First-principles data

| compound | space group | method | bulk modulus [GPa] |
|---|---|---|---|
| Sc2FeNiC | P4/mmm | r2SCAN | 123 |